Simulation summary

| Compound | Symmetry | Case | Method | Result |
|---|---|---|---|---|
| L21 InAu2Hf | - | - | PBEsol+SOC | density of states within about 0.2 eV of the Fermi energy 0.327 states/eV per atom |
| NiAs-type aluminum arsenide | P6_3/mmc | -1.2% biaxial strain in the (0001) plane | SCAN | density of states within about 0.2 eV of the Fermi energy 0.176 states/eV per atom; average vF 6.951 10⁵ m/s; strain energy 3.239 meV per atom; average in-plane stress (tensile positive) -2.139 GPa |
| ScZr2N3 | C2/m | - | r²SCAN | V/N 11.8 Å³ per atom |
| Mg2Si2PSbAs2 | C2 | +1.5% biaxial strain in the (001) plane | HSE06 | calculated minimum direct band gap 1.598 eV |
| Al3LaC3 | P6_3/mmc | - | SCAN | density of states within about 0.4 eV of the Fermi energy 0.164 states/eV per atom |
| TiPdGe | P-62m | +1% uniaxial strain along [11-20] | r²SCAN | lowest zone-centre optic mode frequency (negative when imaginary) 79.03 cm^-1 |
| ZnMgO2 | Cmmm | +1% biaxial strain in the (001) plane | rigid-ion Morse (force field) | strain energy 0.755 meV per atom; average in-plane stress (tensile positive) 1.019 GPa |
| PdRuZr2 | Fm-3m | - | r²SCAN | E_f -0.63 eV per atom |